Computed values

crystal; system; functional; remark; result
a-SiO₂ (4.1 OH/nm²); "reaction O-H* + HfCp(OMe)3 → O-Hf(C5H5)(OMe)2* + MeOH (HfCp(OMe)3 = (cyclopentadienyl)trimethoxohafnium) at a full inhibitor layer of bis(dimethylamino)dimethylsilane (bound by SiMe2(NMe2)2 + H* → SiC4H12N* + C2H7N; 2.1 per nm²), 1.45 nm² surface unit cell"; r2SCAN+rVV10; "one patch of a glass that a learned potential made; the slab has a lower form"; "Bader charge of the reacting H atom at the transition state 0.65 e; Bader charge of the reacting Hf atom at the transition state 2.53 e"
a-HfO₂ (6.7 OH/nm²); "reaction O-H* + Hf(OtBu)4 → O-Hf(OtBu)3* + tBuOH (Hf(OtBu)4 = tetrakis(tert-butoxo)hafnium) at a full inhibitor layer of butanethiol (bound by BuSH + OH* → C4H9S* + H2O; 3.3 per nm²), less one molecule per cell,, 1.19 nm² surface unit cell"; r2SCAN+rVV10; "an unconfirmed saddle; one patch of a glass that a learned potential made"; "Bader charge of the reacting H atom at the transition state 0.62 e; Bader charge of the reacting Hf atom at the transition state 2.68 e"
a-Si₃N₄ with 4.3 NH₂/nm² and 4.3 NH/nm²; "reaction N-H* + HfCl4 → N-HfCl3* + HCl at a full inhibitor layer of benzenethiol (bound by PhSH + NH2* → C6H5S* + NH3; 3.4 per nm²), 1.16 nm² surface unit cell"; r2SCAN+rVV10; "one patch of a glass that a learned potential made; the slab has a lower form"; "Bader charge of the reacting H atom at the transition state 0.42 e; Bader charge of the reacting Hf atom at the transition state 2.44 e; Bader charge of the reacting Cl atom at the transition state -0.55 e"
amorphous TiO2 with 4.1 OH per nm²; "reaction [C5H5N]H* + Ru(EtCp)2 → [C5H5N]Ru(EtCp)* + EtCpH (Ru(EtCp)2 = bis(ethylcyclopentadienyl)ruthenium) at a full inhibitor layer of pyridine (bound by pyridine + H* → C5H6N*; 1.4 per nm²), 1.46 nm² cell"; r2SCAN+rVV10; "one patch of a glass that a learned potential made; the reference layer relaxed to a lower form"; "Bader charge of the reacting H atom at the transition state 0.36 e; Bader charge of the reacting N atom at the transition state -1.27 e; Bader charge of the reacting Ru atom at the transition state 0.78 e; Bader charge of the reacting C atom at the transition state -0.16 e"
amorphous Al2O3 with 7.2 OH per nm²; "reaction O-H* + HfCl4 → O-HfCl3* + HCl at a full inhibitor layer of (dimethylamino)trimethylsilane (bound by SiMe3(NMe2) + H* → SiC3H9* + C2H7N; 2.7 per nm²), less one molecule per cell,, 1.11 nm² cell"; r2SCAN+rVV10; "one patch of a glass that a learned potential made; the slab has a lower form"; "Bader charge of the reacting H atom at the transition state 0.41 e; Bader charge of the reacting Hf atom at the transition state 2.53 e; Bader charge of the reacting Cl atom at the transition state -0.47 e"